First-principles data

Compound & Space group & System & Method & Remark & Result \\
\hline
YScIrZn & F-43m & - & PBEsol+SOC & - & formation energy -0.62 eV/atom \\
Zn2SCl2 & P-3m1 & - & r²SCAN+D3(BJ) & - & formation energy -1.12 eV/atom \\
AgZn$_{2}$I$_{5}$ & P1, triclinic & P = 1.5 GPa & DFT (r2SCAN) & without LO-TO splitting & highest zone-center phonon frequency 207 cm-1 \\
SrAg$_{2}$Se$_{2}$ & P$\bar{3}$m1, trigonal & - & hybrid DFT (HSE06) & - & volume 25.0 Å³/atom \\
Ca$_{2}$MgPAs & Cmc2$_{1}$, orthorhombic & +2.4% biaxial strain in (010), no Poisson relaxation & DFT (r2SCAN) & - & lowest optical phonon at the zone centre (negative if imaginary) 96.30 cm⁻¹; mean electronic relative permittivity 7.396; long-wavelength refractive index (mean over directions) 2.720 \\
MoPd & Pmma & - & revTPSS & doubtful: it includes the strain energy of another functional's geometry & formation energy -0.03 eV/atom \\
Hf2W3Pt & R-3m & - & DFT (PBEsol) & - & volume 17.6 Å³/atom \\
YZn$_{2}$Al$_{2}$ & I4/mmm, tetragonal & - & PET-OMat-S (machine-learned potential) & - & elastic constant C44 56.14 GPa; Poisson's ratio (Hill average) 0.268; longitudinal speed of sound in a polycrystal 5.309 km/s; transverse speed of sound in a polycrystal 2.991 km/s; elastic Debye temperature 374.3 K \\